Calculated properties

Q: What does SCAN+rVV10 give for wolframite-type magnesium molybdate?
A: The effective mass of electrons is 1.81 mₑ.

Task: estimate the DFT (r2SCAN) result for La1 Sc1 Si1 Zr1 (space group Amm2) ((1+1) SL).
Answer: volume 25 A^3/atom